DFT results

- HfCoNiSn (space group F-43m): r²SCAN L* 72, a* value -3, CIE 1976 b* coordinate 0.00, metric chroma C*$_{ab}$ 3
- Heusler Ru$_2$HfSn: r²SCAN L* 77, a* value -1, CIE 1976 b* coordinate 8, metric chroma C*$_{ab}$ 8
- CaYAg6 (space group Pm-3): r²SCAN L* 84, a* value -4, CIE 1976 b* coordinate 9, metric chroma C*$_{ab}$ 10
- Y$_2$RuCu intermetallic (space group No. 225): r²SCAN L* 76, a* value 1, CIE 1976 b* coordinate 4, metric chroma C*$_{ab}$ 4
- Cu$_3$AsSe$_2$S$_2$ (space group No. 5): r²SCAN L* 63, a* value 1, CIE 1976 b* coordinate -5, metric chroma C*$_{ab}$ 5
- Pt2DySi2 (space group P4/nmm, #129): r²SCAN L* 71, a* value 0.00, CIE 1976 b* coordinate 7, metric chroma C*$_{ab}$ 7
- Sr$_3$BiS$_4$ (strontium bismuth sulfide) (space group No. 139): r²SCAN+rVV10 L* 61, a* value 39, CIE 1976 b* coordinate 37, metric chroma C*$_{ab}$ 54
- Ca$_2$Ru$_2$B$_2$C (space group No. 12): r²SCAN L* 69, a* value -2, CIE 1976 b* coordinate -4, metric chroma C*$_{ab}$ 5
- Au8Ge2Bi (space group C2/m): r²SCAN L* 86, a* value 1, CIE 1976 b* coordinate 3, metric chroma C*$_{ab}$ 3
- BaLa$_4$Au$_5$ intermetallic (space group No. 123): r²SCAN L* 83, a* value -6, CIE 1976 b* coordinate 22, metric chroma C*$_{ab}$ 22
- MgRh$_4$Ga$_3$ intermetallic (space group No. 166): r²SCAN L* 75, a* value 0.00, CIE 1976 b* coordinate 1, metric chroma C*$_{ab}$ 1
- Sc$_2$TaB$_6$ (scandium tantalum boride) (space group No. 191): r²SCAN L* 74, a* value -2, CIE 1976 b* coordinate -1, metric chroma C*$_{ab}$ 2
- La$_3$CuAl intermetallic (space group No. 12): r²SCAN L* 83, a* value -1, CIE 1976 b* coordinate 2, metric chroma C*$_{ab}$ 2
- Sr2Ag3 (space group Cmcm): r²SCAN L* 84, a* value -1, CIE 1976 b* coordinate 0.00, metric chroma C*$_{ab}$ 1
- Y6As5Te (space group C2/m): r²SCAN+rVV10 L* 67, a* value -2, CIE 1976 b* coordinate 0.00, metric chroma C*$_{ab}$ 2
- La$_3$Mg$_2$Pd$_3$In intermetallic (space group No. 38): r²SCAN L* 79, a* value 1, CIE 1976 b* coordinate 12, metric chroma C*$_{ab}$ 12
- Mg$_2$Co$_3$P (magnesium cobalt phosphide) (space group No. 194): r²SCAN L* 77, a* value 1, CIE 1976 b* coordinate -1, metric chroma C*$_{ab}$ 1
- LaAg$_2$ intermetallic (space group No. 191): r²SCAN L* 82, a* value -3, CIE 1976 b* coordinate 9, metric chroma C*$_{ab}$ 10
- SrAg$_2$Si$_2$ (strontium silver silicide) (space group No. 129): r²SCAN L* 79, a* value 1, CIE 1976 b* coordinate 27, metric chroma C*$_{ab}$ 27
- Ti$_4$CoCu intermetallic (space group No. 123): r²SCAN L* 82, a* value -3, CIE 1976 b* coordinate 6, metric chroma C*$_{ab}$ 7
- MgPd$_6$Pt$_2$ intermetallic (space group No. 136): r²SCAN L* 86, a* value 0.00, CIE 1976 b* coordinate 4, metric chroma C*$_{ab}$ 4
- CuZn15 (space group P-6m2): r²SCAN L* 90, a* value 0.00, CIE 1976 b* coordinate -4, metric chroma C*$_{ab}$ 4
- CaPd$_2$Al$_3$ intermetallic (space group No. 63): r²SCAN L* 76, a* value 1, CIE 1976 b* coordinate 4, metric chroma C*$_{ab}$ 4
- ZnNi4B (space group Immm, #71): r²SCAN L* 82, a* value 0.00, CIE 1976 b* coordinate 10, metric chroma C*$_{ab}$ 10
- Ba$_3$Bi$_2$ZnO$_9$ (barium bismuth zinc oxide) (space group No. 164): r²SCAN L* 47, a* value 0.00, CIE 1976 b* coordinate 0.00, metric chroma C*$_{ab}$ 0.00
- Rh$_3$IrZn$_4$ intermetallic (space group No. 123): r²SCAN L* 72, a* value 0.00, CIE 1976 b* coordinate -6, metric chroma C*$_{ab}$ 6
- YScRuIr (space group F-43m): r²SCAN L* 72, a* value 7, CIE 1976 b* coordinate 8, metric chroma C*$_{ab}$ 10
- Sc$_2$IrGa$_5$ intermetallic (space group No. 139): r²SCAN L* 81, a* value -1, CIE 1976 b* coordinate -1, metric chroma C*$_{ab}$ 1
- Y$_3$ZrCu$_4$ intermetallic (space group No. 123): r²SCAN L* 71, a* value 0.00, CIE 1976 b* coordinate 7, metric chroma C*$_{ab}$ 7
- platinum monosilicide (space group No. 194): r²SCAN L* 76, a* value -2, CIE 1976 b* coordinate -1, metric chroma C*$_{ab}$ 2
- CaHf$_2$Pd$_9$ intermetallic (space group No. 123): r²SCAN L* 81, a* value -3, CIE 1976 b* coordinate -3, metric chroma C*$_{ab}$ 4
- Sc$_2$CoNiGa$_{10}$ intermetallic (space group No. 123): r²SCAN L* 80, a* value 2, CIE 1976 b* coordinate -3, metric chroma C*$_{ab}$ 4